First-principles data

CHNH(a) → CNH(a) + H(a) on NiAl(110)-Al/Ni by harmonic transition-state theory on rev-vdW-DF2 (remark: this method missed its lab check on barriers) → log10 of the forward rate coefficient in s⁻¹ at 200 °C 3.9, log10 of the forward rate coefficient in s⁻¹ at 300 °C 5.6, log10 of the forward rate coefficient in s⁻¹ at 400 °C 6.7, common logarithm of the rate constant of the back reaction in s⁻¹ per site, at 300 °C and unit coverages 6.4
mono-H-terminated Si(111), one H per top-layer Si, etch step (*Si)Si(OH)3 + H2O(g) → *SiH + Si(OH)4(g) (H2O breaking the last Si-Si back bond), 1.15 nm² surface cell by r2SCAN+rVV10 (remark: this method missed its lab check on barriers; the reference surface relaxed to a lower form) → reaction barrier with respect to the adsorbed reactant 1.34 eV, ETS relative to the separated reactants 0.84 eV, ETS − E_products(ads) 1.96 eV